Bi2NiU in P4/nmm
functional: BEEF-vdW
remark: not the ground state
volume: 24.8 Å³ per atom

SrO2 in Pnma
functional: HSE06
calculated energy gap: 4.47 eV

VTaCoSi2 in I-4m2
functional: SevenNet-0 (machine-learned potential)
E_form: -0.08 eV atom⁻¹

Zn4CdMgSe6 in P3m1
functional: HSE06
density: 4.905 g cm⁻³
mean nearest-neighbour (NN) spacing: 2.489 angstrom
unit cell dimension a: 4.105 angstrom
unit-cell parameter c: 20.23 angstrom
mean Se-site bond distance (CN = 4): 2.520 angstrom

Fe2SrO6 in P63/mcm
functional: N12
remark: not the ground state
G_Hill: 44.30 GPa
Young's modulus (Voigt–Reuss–Hill average): 117.3 GPa
elastic stiffness c11: 202.9 GPa
elastic stiffness c12: 104.8 GPa
elastic stiffness c13: 67.26 GPa
elastic stiffness c33: 143.2 GPa

AuBiF6 in Fm-3m
functional: vdW-DF3-opt1
volume: 20.3 Å³ per atom

SrLaVO4 in Fmm2
functional: PBEsol
remark: doubtful: it relaxed to a cell whose proportions differ from the given one's by over 8%
E_form: -2.97 eV atom⁻¹

NaSbSeTe in R3m
functional: r2SCAN
volume: 28.6 Å³ per atom

Sr2Al2O5 in Immm
functional: LDA
calculated E_g (direct): 2.234 eV

Mn5B2 in C2/c, under uniaxial strain of +2% in the [010] direction
functional: PBEsol
density of states N(E) averaged over approximately E_F ± 0.4 eV: 1.083 states/eV per atom
spin polarization near E_F: 8.42 %
max. atomic spin moment m_s: 1.075 μB
ΔE vs. the undeformed cell: 2.985 meV atom⁻¹
applied uniaxial stress (σ > 0 for tension): 5.299 GPa

SnAsSe2 in P21/m, same cell size and shape as SnSbSe2
functional: HSE06
calculated energy gap: 0.00 eV

Al3NP2 in P3m1
functional: r2SCAN
density: 2.578 g cm⁻³
mean nearest-neighbour (NN) spacing: 2.129 angstrom
unit cell dimension a: 3.609 angstrom
unit-cell parameter c: 8.959 angstrom